Simulation summary

Q: What does r2SCAN meta-GGA give for CeAm<sub>5</sub>N<sub>6</sub> (space group C2/m)?
A: The formation energy is -1.4 eV per atom.

Task: estimate the r2SCAN meta-GGA result for Ti10BSb6 (space group P-31m).
Answer: formation energy -0.6 eV per atom

Task: estimate the r2SCAN meta-GGA result for Rb<sub>2</sub>KPaO<sub>4</sub> (space group P2/m).
Answer: formation energy -2.6 eV per atom

Task: estimate the r2SCAN meta-GGA result for Zr<sub>3</sub>Cu<sub>4</sub>Al<sub>2</sub> (space group C2/m).
Answer: formation energy -0.3 eV per atom

Q: What does r2SCAN+rVV10 give for C6H4LiNO3 (space group C2/c, No. 15)?
A: The formation energy is -0.5 eV per atom.

Q: What does r2SCAN meta-GGA give for Zr<sub>5</sub>Bi<sub>3</sub>P (space group P6<sub>3</sub>/mcm)?
A: The formation energy is -0.7 eV per atom.

Task: estimate the r2SCAN meta-GGA result for Mg<sub>5</sub>Ni<sub>2</sub>Ga<sub>12</sub> (space group Cmmm).
Answer: formation energy -0.2 eV per atom

Task: estimate the r2SCAN+U+rVV10 result for NaPb<sub>2</sub>MnBr<sub>8</sub> (space group P2/m).
Answer: formation energy -1.1 eV per atom

Task: estimate the r2SCAN meta-GGA result for ScCuGa (space group P-6m2).
Answer: formation energy -0.5 eV per atom

Q: What does r2SCAN+rVV10 give for Nb<sub>3</sub>I<sub>7</sub>Cl (space group P3m1)?
A: The formation energy is -0.8 eV per atom.

Task: estimate the r2SCAN+rVV10 result for Fr<sub>2</sub>Hg<sub>3</sub>Cl<sub>8</sub> (space group Cm).
Answer: formation energy -1.3 eV per atom

Task: estimate the r2SCAN+rVV10 result for K<sub>2</sub>LaAcS<sub>4</sub> (space group P2/m).
Answer: formation energy -2.2 eV per atom